Computed values

Calculations on a Ge dangling bond backed by two Ge atoms and one Si atom near the interface of SiO2 on Si0.25Ge0.75(001) at its own lattice constant (0.5 Å into the Si0.25Ge0.75 from interface 2, total charge -1, reaction: Ge-H + H in a bond of the channel → bare Ge + H2) with HSE06 (remark: one path at one site in one model; the bonds that change differ from those named; this method missed its lab check) yield a forward barrier height of 1.13 eV. With r2SCAN, we obtain for a Ga atom (neighbours O at 1.83, 1.88 and 1.94 Å; H at 1.57 Å; nearest metal Zn at 3.04 Å; 1.57 Å from the defect) at an O vacancy with one H 4.2 Å away (charge -1; as H on metal; the missing O was bonded to 1 Ga and 3 Zn; the metals nearest to the vacant site are Zn at 1.4 Å, Zn at 1.4 Å, Zn at 1.6 Å, Zn at 3.4 Å and Zn at 3.4 Å) in amorphous mixed oxide of indium, gallium and zinc in the atomic proportions 1:3:6 (remark: not checked against measurements; a learned potential made the glass; metals trap two of the electrons, and in HSE06 such forms are almost never as stable as charge +1; without the cell's charged background, about 0.2 eV higher per unit of positive charge; with the core hole its sign may differ) a Ga 1s binding energy shift in the initial-state approximation, relative to the Ga mean in the pristine film of 0.03 eV and a Ga 1s BE shift (initial state only, same atom, defective minus pristine) of -0.09 eV. Calculations on perovskite (KTaO3)_8 containing 2 substitutional Nb at Ta positions (one quasi-random cell, stress-free, space group Cm) with DD-PBE0 on r2SCAN+rVV10 geometries (remark: not checked against measurements) yield a calculated E_gap of 3.59 eV. Calculations on C2H6(ads) → C2H5(ads) + H(ads) on HfSi(210) (Si termination, b < c < a setting) with optB88-vdW//rev-vdW-DF2 (remark: not checked against measurements) yield a reaction energy with each species adsorbed separately of 0.65 eV. Calculations on the reaction In-O + HBr → In-Br + H-O of one molecule with one In-O bond in amorphous InGaZnO4 (at one 2.2 Å bond picked as typical, with the attacked In bonded to 5 O, and the leaving O to 2 Zn and 2 In at angles of 103°, 104° and 105° to the bond, in the product) with r2SCAN+rVV10 (remark: a learned potential made the glass; other bonds change too; the molecule falls apart with no barrier) yield a partial charge of the attacked indium from Bader analysis of 1.88 e, an atoms-in-molecules (AIM) net charge of the leaving oxygen of -1.26 e, a Bader charge of the bromine from the molecule of -0.56 e and a partial charge (Bader) on the transferred H of 0.62 e. Calculations on a hafnium–silicon defect pair (Hf_Al–Si_Al) in sapphire (aluminum oxide) (charge -1, spin 1/2, about C3 symmetry, nucleus: Al with 6 O at 1.78 to 1.99 Å, 3.0 Å from the atom with the most spin, mean of 3 alike) with DD-PBE0 on HSE06 geometries (remark: this charge is never the stable one) yield a ²⁷Al quadrupolar coupling constant of -5.62 MHz and a Voronoi spin population of the atom of 0.002 electrons. With a mean-field microkinetic model on r2SCAN+rVV10//rev-vdW-DF2 (worse than guessing on published processes), we obtain for thermal ALD of ruthenium on the (10-11) surface of ruthenium by sequential exposure to (η4-buta-1,3-diene)(η6-ethylbenzene)ruthenium(0) and N2H4 (doses: 10 Pa for 2 s then 100 Pa for 10 s, with 5 s purges, PhEt: ethylbenzene) (remark: this model missed its lab check; the precursor already loosens a ligand as it lands; the model has no sink for the precursor's carbon, so any that stays limits growth; no growth of Ru, with solid C favoured; that may be false, as this functional puts deposition too far uphill) a net Ru growth per cycle at 100 °C of 0.00 atoms/nm², a net Ru growth per cycle at 200 °C of 0.00 atoms/nm² and a net Ru growth per cycle at 300 °C of 0.00 atoms/nm². With PBEsol, we obtain for Mg-Ta co-doped m-HfO2 (P21/c), 3.12 cat% Mg and 6.25 cat% Ta (stress-free, one quasi-random Hf29Ta2MgO64 cell) a mean static dielectric constant at fixed strain of 18.8, a lowest principal clamped static permittivity ε^S of 15.3, an intermediate principal static dielectric constant (strain-clamped) of 19.4 and a maximum principal static dielectric constant, strain-clamped of 21.5. With PBEsol ΔSCF on r2SCAN+rVV10 geometries, we obtain for an O atom (in O4Ru; bonded to Ru, and to N of the surface) of reacted RuO4 (split into O3Ru (on Ga and N) and O (on Ga)) on bare, unpassivated (10-10) GaN (coverage 1.01 per nm²) (remark: not checked against measurements; other products may be lower; less sure, as electrons probably drifted into a level that the hole pulls down) a ΔBE(O 1s) vs. O bonded to Ru in RuO4(g) of -1.89 eV. Calculations on the aqueous conversion of [Ge(C6H4O2)(H2O)] (trigonal pyramidal, singlet, ligand bound by 2 phenolic O) to [Ge(C6H4O2)(H2O)2] (seesaw, singlet, ligand bound by 2 phenolic O) (balanced by liquid water; ligand, in any protonation state: catecholate) with ωB97M-V/SMD//B3LYP-D4 with no outer waters (remark: not checked against measurements) yield a standard Gibbs energy difference (products − reactants) at 25 °C of 9.7 kJ mol⁻¹. With r2SCAN on HSE06 geometries, we obtain for a hafnium–titanium defect pair (Hf_Zr–Ti_Zr) in monoclinic zirconium dioxide (space group #14) (charge -2, spin 1, about C1 symmetry, nucleus: O with 2 Zr at 2.11 to 2.23 Å, 1 Hf at 2.15 Å and 1 Ti at 2.25 Å, 2.25 Å from the atom with the most spin) a ¹⁷O quadrupole coupling constant of 0.36 MHz and a Voronoi spin population of the atom of 0.037 electrons. With r2SCAN on r2SCAN+rVV10 geometries, we obtain for one Ar atom in amorphous ZrSiO4 (at one cell's lowest site, centred 2.42 Å from the nearest atom of the undisturbed glass, closest contact Ar to O 2.65 Å) (remark: not checked against measurements; a learned potential made the glass) an E(host + dissolved gas) − E(host) − E(free gas) of 0.75 eV.